epsilon-Ni3N, substitutional Al impurity at the Ni site (Al_Ni), 1 in every 18 substituted / DFT (r2SCAN) / substitution energy: -0.8 eV
zirconium tungsten titanium carbide Zr2WTi2C5 (#160), substitutional Hf impurity at the Zr site (Hf_Zr) (site 1 of 2), 1 in every 8 substituted / r²SCAN+SOC (remark: doubtful: it includes the strain energy of another functional's geometry) / substitution energy: -0.2 eV